Simulation summary

crystal	space group	case	method	lowest optical phonon at the zone centre (negative if imaginary) [cm⁻¹]	mean electronic relative permittivity	long-wavelength refractive index (mean over directions)
Mg4Se3Te	Cm	+1% uniaxial strain along [010]	r2SCAN meta-GGA	51.80	4.461	2.112